Simulation summary

Ni2ScB4 (space group Immm, no. 71)
functional: DFT (r2SCAN)
energy of formation: -0.47 eV per atom

Ta2O3(TeO3)2 (space group P21/c)
functional: DFT (r2SCAN)
energy of formation: -2.17 eV per atom

Tm(OH)2Cl (space group Pnma)
functional: r2SCAN+rVV10
energy of formation: -2.40 eV per atom

InTiCo2 (space group P4/mmm, no. 123)
functional: DFT (r2SCAN)
energy of formation: -0.23 eV per atom

Ti2ScS4 (space group C2/m, no. 12)
functional: DFT (r2SCAN)
energy of formation: -1.80 eV per atom

AgAuSn3 (space group C2/c)
functional: DFT (r2SCAN)
energy of formation: 0.02 eV per atom

SnRhTcHf (space group F-43m, no. 216)
functional: DFT (r2SCAN)
energy of formation: -0.65 eV per atom

Ag3Zn8 (space group C2/m)
functional: DFT (r2SCAN)
energy of formation: -0.01 eV per atom

YSnBr5 (space group P21/m)
functional: r2SCAN+rVV10
energy of formation: -1.54 eV per atom

FeW(PO4)2 (space group P21/m)
functional: r2SCAN+U
energy of formation: -2.20 eV per atom

ReCs3H8 (space group I-42m, no. 121)
functional: DFT (r2SCAN)
energy of formation: -0.31 eV per atom

CaVF6 (space group C2/m)
functional: r2SCAN+U
energy of formation: -3.49 eV per atom

In2PtMg6 (space group P-62m, no. 189)
functional: DFT (r2SCAN)
energy of formation: -0.35 eV per atom

PtMn2Hf3 (space group P4/mmm, no. 123)
functional: DFT (r2SCAN)
energy of formation: -0.41 eV per atom

Sr2CaTi3O9 (space group Pm)
functional: DFT (r2SCAN)
energy of formation: -3.44 eV per atom

Pu2ZnCuO8 (space group Cmmm, no. 65)
functional: r2SCAN+U
energy of formation: -2.10 eV per atom

NaAgFeF6 (space group P42nm)
functional: r2SCAN+U
energy of formation: -2.28 eV per atom

Cr2CoB2 (space group P4/mbm)
functional: DFT (r2SCAN)
energy of formation: -0.31 eV per atom

Cr5Te4Se4 (space group C2/m)
functional: DFT (r2SCAN)
energy of formation: -0.61 eV per atom

Cr6W5Ti (space group Immm, no. 71)
functional: DFT (r2SCAN)
energy of formation: 0.11 eV per atom

IrCo2 (space group Pnma, no. 62)
functional: DFT (r2SCAN)
energy of formation: 0.05 eV per atom

ThAu2Tl2Te4 (space group C2/m, no. 12)
functional: r2SCAN+rVV10
energy of formation: -0.61 eV per atom

Rb2SrGeCl6 (space group P21/c)
functional: r2SCAN+rVV10
energy of formation: -2.07 eV per atom

GaRu2La6 (space group C2/m, no. 12)
functional: DFT (r2SCAN)
energy of formation: -0.32 eV per atom